Calculated properties

r²SCAN+rVV10 predicts that a-Y0.35Si0.3B0.2Al0.15O1.65 (remark: a learned potential made the glass; this method failed its lab check; its conductivities tend to be low) has a Allen-Feldman thermal conductivity (600 K) of 0.855 W/(m K).
r²SCAN+rVV10 predicts that a-CH (atomic ratio C:H = 69:31, 1.988 g/cc) (remark: a learned potential made the glass) has a harmonic heat capacity (100 K) of 0.191 J/(g K), a harmonic heat capacity (150 K) of 0.358 J/(g K), a harmonic heat capacity (200 K) of 0.538 J/(g K), a harmonic heat capacity (250 K) of 0.722 J/(g K), a harmonic heat capacity (300 K) of 0.905 J/(g K) and a harmonic heat capacity (400 K) of 1.24 J/(g K).
r²SCAN+rVV10 gives amorphous Si61Al39 oxynitride with 31% N (remark: a learned potential made the glass) a density of 2.835 g/cm³, a Young's modulus of 141.480 GPa, a mean coordination of the cations of 4.137, a mean bond length of 1.737 Å and a formation energy of -2.365 eV/atom.
r²SCAN+rVV10 gives a-Hf0.59Al0.24Ta0.17O1.96 (remark: a learned potential made the glass) a harmonic heat capacity (500 K) of 0.373 J/(g K) and a harmonic heat capacity (600 K) of 0.387 J/(g K).
r²SCAN gives amorphous Fe62B21Si10Mo7 (remark: a learned potential made the glass) a density of 7.18 g/cm³.
r²SCAN+rVV10 gives a-S0.62As0.38 (remark: a learned potential made the glass; this method failed its lab check; its conductivities tend to be low) a Allen-Feldman thermal conductivity (600 K) of 0.199 W/(m K).
r²SCAN gives amorphous tantalum-nitrogen (75 at.% Ta and 25 at.% N) (remark: a learned potential made the glass; some cells are partly ordered; not converged) a thermopower at 300 K of 4.9 μV/K.
r²SCAN+rVV10 predicts that amorphous Hf62Zr38 oxide (remark: a learned potential made the glass) has a harmonic heat capacity (500 K) of 0.377 J/(g K) and a harmonic heat capacity (600 K) of 0.390 J/(g K).